Calculated properties

At the r2SCAN level, Sc₄Mg₃Co₂ (P2/m, no. 10) shows a Bader volume averaged over Sc sites of 15.0 Å³, a Bader volume averaged over Mg sites of 21.2 Å³ and a Bader volume averaged over Co sites of 30.3 Å³.
According to r2SCAN + spin-orbit coupling, SrGa₂Cl₈ (P2/c, no. 13) has an Eg (r2SCAN+SOC) of 4.81 eV.
According to r2SCAN, PdAlO₂ (P6₃/mmc, no. 194) (remark: metallic, and in good metals electrons carry most of the heat) has an electronic thermal conductivity from the Wiedemann–Franz law at 300 K of 180 W/m-K, a ratio of bulk modulus to shear modulus of 1.99, a longitudinal wave speed cL of 7.23 km s⁻¹, a transverse sound velocity of 3.96 km s⁻¹, a Debye velocity of 4.42 km s⁻¹, a characteristic Debye temperature Θ of 604 K and a minimum lattice thermal conductivity of 1.8 W/m-K.
According to r2SCAN, LaCu4Au8 (I4/mmm) has a density of states at the Fermi level with spin-orbit coupling of 0.30 per eV per atom.
At the r2SCAN level, Ag₅IF₄ (C2/m, no. 12) shows a minimum silver–fluorine bond distance d_min of 2.20 Å and a minimum silver–iodine bond distance d_min of 2.87 Å.
According to r2SCAN, HfRhPt (P6₃/mmc, no. 194) has a DOS at the Fermi level of 0.56 per eV per atom.
At the r2SCAN level, Y₅Au₄In (P4/mmm, no. 123) shows a computed Eg (with SOC) of 0.00 eV.
At the r2SCAN shifted to the HSE06 gap level, Sr₂Np₂N₅ (Ima2, no. 46) shows a zero-frequency electronic refractive index of 2.96, a clamped-ion dielectric permittivity ε(∞) of 8.78, a n(589 nm) of 3.70, a zero-frequency electronic birefringence Δn(0) of 0.139, a refractive-index anisotropy at 589 nm of 0.284 and a photon energy hν at the 1 per micron onset of direct absorption of 1.82 eV.
At the r2SCAN level, MgPt₂Au (I4/mmm, no. 139) shows an imaginary part of the dielectric constant due to interband transitions at 3 eV of 12 and an imaginary part of the dielectric constant due to interband transitions at 5 eV of 6.5.
At the r2SCAN level, Pt₂AuAl (P4/mmm, no. 123) shows an incompressibility of 199 GPa.
According to r2SCAN, Sc₂MgPd₄Sn (R3̄m, no. 166) has an incompressibility of 124 GPa.
According to r2SCAN+U+rVV10, poitevinite (CuSO₄·H₂O) has an E_above_hull of 0.0 meV/atom and a mass density of 3.43 g/cc.
According to r2SCAN, Ca₂Ni₃GaGe₄ (P4̄m2, no. 115) has an imaginary part of the dielectric constant due to interband transitions at 3 eV of 10 and an imaginary part of the dielectric constant due to interband transitions at 5 eV of 8.1.
According to HSE06, Na₂NiVF₇ (Imma, no. 74) has a computed Eg^dir of 3.64 eV.
At the r2SCAN level, Hf₂Ru₃Ga (P4/mmm, no. 123) shows a formation energy of -0.72 eV atom⁻¹.
According to HSE06, Rb₂K₂V₂O₇ (C2/m, no. 12) has a computed bandgap of 5.09 eV.
According to r2SCAN + spin-orbit coupling, ordered FrIn₀.₅Ga₀.₅I₃ (Fm3̄m, no. 225) has a spin-orbit-induced spin splitting in the valence band of 0.00 meV, a valence-band spin-splitting coefficient α of 0.00 eV Å, a magnitude of the conduction-band spin splitting of 0.00 meV and a k-linear conduction-band spin-splitting coefficient of 0.00 eV Å.
According to r2SCAN, LiOsO₃ (R3̄c, no. 167) has a main component Vzz of the EFG tensor at Li of 0.25 ×10²¹ V/m², an EFG asymmetry (Li) of 0.00, a Li quadrupolar coupling constant CQ (absolute value) of 0.239 MHz, a frequency of the uppermost Li NQR line of 0.120 MHz, a main component Vzz of the EFG tensor at O of 8.55 ×10²¹ V/m² and an EFG asymmetry (O) of 0.24.
At the r2SCAN+rVV10 level, CuPuBr₆ (C2/m, no. 12) shows a total magnetic moment per atom of 0.38 Bohr magnetons per atom.
At the r2SCAN level, SrIr₂In₅ (Immm, no. 71) shows a ρλ figure of merit along the worst transport axis of 20.8 ×10⁻¹⁶ Ω m².
At the r2SCAN level, Ti5VRh6 (Immm) shows a Bader volume averaged over Ti sites of 9.4 Å³, a Bader volume averaged over V sites of 11.3 Å³ and a Bader volume averaged over Rh sites of 19.5 Å³.
At the r2SCAN level, Au₂GaSb (R3m, no. 160) shows a second-order elastic constant C11 of 101 GPa, a second-order elastic constant C12 of 78.6 GPa, a second-order elastic constant C13 of 79.9 GPa, a second-order elastic constant C33 of 131 GPa, a second-order elastic constant C44 of 24.2 GPa and a second-order elastic constant C14 of -5.3 GPa.
At the HSE06 level, Fr₂LiMn₃F₁₂ (R3̄, no. 148) shows a computed bandgap of 3.62 eV.
According to r2SCAN, KTlRhF6 (P312) has an absolute value of the spin moment μS at the Rh site (SOC included) of 0.31 Bohr magnetons.
According to r2SCAN+rVV10, RbSrCl₃ (Pm3̄m, no. 221) has a me* (DOS) of 0.46 m₀, a Nc at 300 K of 7.7e+18 per cm³, an E_CB2 − E_CB1 of 1.24 eV, an effective hole mass of 2.8 m₀, a hole DOS effective mass of 10 m₀ and a valence-band effective DOS at 300 K of 8e+20 per cm³.
At the r2SCAN level, Nb₂CoPd (P4/mmm, no. 123) shows a shear modulus G of 68.8 GPa, an elastic modulus (E) of 184 GPa, a Poisson coefficient of 0.34, a mass density of 9.57 g/cc, a hydrostatic bulk modulus of 192 GPa and a universal elastic anisotropy (AU) of 1.3.
According to r2SCAN, Ta₂AlC (R3m, no. 160) has a Bader volume averaged over Ta sites of 15.0 Å³, a Bader volume averaged over Al sites of 16.4 Å³ and a Bader volume averaged over C sites of 10.6 Å³.
According to r2SCAN, La₂CuSiN (P2₁/m, no. 11) has a main component Vzz of the EFG tensor at Cu of 10.2 ×10²¹ V/m², an EFG asymmetry (Cu) of 0.49, a Cu quadrupolar coupling constant CQ (absolute value) of 54.3 MHz, a frequency of the uppermost Cu NQR line of 28.2 MHz, a main component Vzz of the EFG tensor at Si of -1.70 ×10²¹ V/m² and an EFG asymmetry (Si) of 0.93.
At the r2SCAN+rVV10 level, Cs₃TlCe₂Se₆ (C2/m, no. 12) shows a minimum cerium–selenium bond distance d_min of 2.87 Å, a minimum thallium–selenium bond distance d_min of 3.20 Å and a minimum cesium–selenium bond distance d_min of 3.44 Å.
According to r2SCAN, HfTi6Mn2 (C2/m) has a minimum titanium–manganese bond distance d_min of 2.50 Å and a minimum hafnium–manganese bond distance d_min of 2.77 Å.
According to r2SCAN, SrIrO3 (R-3c) has a saturation magnetization of 0.19 T and a spin polarization at the Fermi level of -90 %.
According to HSE06, K₃Na₃ScBr₈ (R3̄m, no. 166) has a computed bandgap of 1.56 eV.